DFT results

Compound; Space group; Case; Functional; Remark; Result
monoclinic HfO₂; P2₁/c; La_Hf-Ta_Hf complex, charge +1, spin 1/2, about C1 symmetry, nucleus: Hf with 7 O at 2.03 to 2.28 Å, 3.89 Å from the atom with the most spin; PBEsol on HSE06 geometries; -; net spin within the atom's Voronoi cell 0.005 electrons
w-AlN; -; C_N-Si_Al complex, charge +1, spin 1/2, about Cs symmetry, nucleus: Al with 4 N at 1.88 to 1.94 Å, 2.95 Å from the atom with the most spin; PBEsol on HSE06 geometries; -; net spin within the atom's Voronoi cell 0.001 electrons
zincite (ZnO); -; Pb_Zn, charge +1, spin 1/2, about C3v symmetry, nucleus: Pb with 4 O at 2.17 to 2.19 Å, part of the defect and with the most spin; DD-PBE0 on HSE06 geometries; -; net spin within the atom's Voronoi cell 0.218 electrons
MgO; Fm-3m; Fe on Mg's site, charge +2, spin 2, about D4h symmetry, nucleus: Fe with 6 O at 1.90 to 2.09 Å, part of the defect and with the most spin; DD-PBE0 on HSE06 geometries; -; net spin within the atom's Voronoi cell 3.761 electrons
α-Al2O3; R-3c; Si on Al's site next to Si on Al's site, charge -1, spin 1/2, about C3 symmetry, nucleus: Si with 3 O at 1.79 Å and 1 Si at 2.15 Å, part of the defect and with the most spin; DD-PBE0 on HSE06 geometries; this charge is never the stable one; net spin within the atom's Voronoi cell 0.512 electrons
hafnon (HfSiO₄); -; N_O-N_O complex, charge +1, spin 1/2, about C1 symmetry, nucleus: Si with 3 O at 1.60 to 1.61 Å and 1 N at 1.78 Å, 1.78 Å from the atom with the most spin; PBEsol on HSE06 geometries; a lower, rearranged state exists; net spin within the atom's Voronoi cell 0.012 electrons
Si-I; -; Au_Si-Feᵢ complex, charge +1, spin 1, about Cs symmetry, nucleus: Si with 3 Si at 2.34 to 2.35 Å, 1 Au at 2.48 Å and 1 Fe at 2.85 Å, 2.85 Å from the atom with the most spin; DD-PBE0 on HSE06 geometries; may be spin-contaminated; net spin within the atom's Voronoi cell -0.161 electrons
Si2N2O; Cmc21; Co on Si's site, charge +1, spin 3, about C1 symmetry, nucleus: Si with 1 O at 1.63 Å and 3 N at 1.71 Å, 3.18 Å from the atom with the most spin; DD-PBE0 on HSE06 geometries; -; net spin within the atom's Voronoi cell 0.010 electrons
zincblende InP; -; O_P-Hᵢ complex, charge +1, spin 1/2, about C3v symmetry, nucleus: In with 4 P at 2.55 to 2.56 Å, 6.19 Å from the atom with the most spin, mean of 3 alike; DD-PBE0 on HSE06 geometries; this charge is never the stable one; net spin within the atom's Voronoi cell 0.015 electrons
zincblende SiC; -; Ag_Si, 3C polytype, charge +1, spin 1, about C3v symmetry, nucleus: Si with 4 C at 1.87 to 1.89 Å, 3.76 Å from the atom with the most spin, mean of 3 alike; DD-PBE0 on HSE06 geometries; -; net spin within the atom's Voronoi cell 0.004 electrons
alpha-quartz SiO₂; -; Zr_Si-Kᵢ complex, charge 0, spin 1/2, about C1 symmetry, nucleus: Si with 4 O at 1.58 to 1.63 Å, 3.23 Å from the atom with the most spin; r²SCAN on HSE06 geometries; this charge is never the stable one; net spin within the atom's Voronoi cell 0.004 electrons
HfZrO4; Pc; C on O's site next to F on O's site, polar orthorhombic phase, Hf and Zr in alternate (001) planes, charge -2, spin 1/2, on the O site with 1 Hf and 2 Zr at a mean 2.11 Å and the O site with 2 Hf and 2 Zr at a mean 2.19 Å, about C1 symmetry, nucleus: Hf with 7 O at 2.03 to 2.26 Å, 3.38 Å from the atom with the most spin; r²SCAN on HSE06 geometries; -; net spin within the atom's Voronoi cell 0.022 electrons
monoclinic ZrO₂; P2₁/c; C_O-Mg_Zr complex, charge 0, spin 1, on the O site with 3 Zr at a mean 2.09 Å, about C1 symmetry, nucleus: Mg with 6 O at 2.00 to 2.34 Å and 1 C at 2.40 Å, part of the defect, 2.4 Å from the atom with the most spin; HSE; -; "net spin within the atom's Voronoi cell 0.022 electrons; PAW-sphere s spin population of the atom -0.001 electrons; site-projected net spin of p character (PAW sphere) 0.002 electrons; integrated d spin density inside the atomic PAW sphere 0.002 electrons"
rutile GeO2; P42/mnm; Cr on Ge's site, charge 0, spin 1, about D2h symmetry, nucleus: Cr with 6 O at 1.89 to 1.90 Å, part of the defect and with the most spin; PBEsol on HSE06 geometries; -; net spin within the atom's Voronoi cell 1.896 electrons
zincblende GaP; -; Ru_Ga, charge -1, spin 1, about C3v symmetry, nucleus: Ga with 4 P at 2.37 to 2.38 Å, 3.84 Å from the atom with the most spin, mean of 3 alike; DD-PBE0 on HSE06 geometries; the ground state is unsure; net spin within the atom's Voronoi cell 0.021 electrons
hexagonal La₂O₃; -; Ge_La, charge -2, spin 1/2, about C1 symmetry, nucleus: Ge with 2 O at 1.94 to 1.98 Å and 1 La at 3.25 Å, part of the defect and with the most spin; PBEsol on HSE06 geometries; this charge is never the stable one; net spin within the atom's Voronoi cell 0.431 electrons
monoclinic Ga₂O₃; -; Re_Ga, charge +3, spin 1/2, on the Ga site with 6 O at a mean 2.00 Å, about Cs symmetry, nucleus: Re with 6 O at 1.86 to 2.02 Å, part of the defect and with the most spin; r²SCAN on HSE06 geometries; -; net spin within the atom's Voronoi cell 0.726 electrons
rutile SnO₂; P4₂/mnm; Al_Sn-In_Sn complex, charge -1, spin 1/2, about Cs symmetry, nucleus: Sn with 6 O at 2.05 to 2.07 Å, 4.83 Å from the atom with the most spin; r²SCAN on HSE06 geometries; -; net spin within the atom's Voronoi cell -0.001 electrons
cubic Y2O3; Ia-3; Ti on Y's site, charge +2, spin 1/2, on the Y site with 6 O at a mean 2.28 Å, about C1 symmetry, nucleus: Y with 6 O at 2.21 to 2.40 Å, 2.25 Å from the atom with the most spin; PBEsol on HSE06 geometries; -; net spin within the atom's Voronoi cell -0.010 electrons
diamond-cubic Ge; Fd-3m; Sn on Ge's site next to interstitial H, at the measured lattice, charge 0, spin 1/2, about C3v symmetry, nucleus: Sn with 4 Ge at 2.60 to 2.84 Å, part of the defect and with the most spin; HSE; "this charge is never the stable one; sensitive to the k-mesh"; "net spin within the atom's Voronoi cell 0.270 electrons; PAW-sphere s spin population of the atom 0.049 electrons; site-projected net spin of p character (PAW sphere) 0.146 electrons"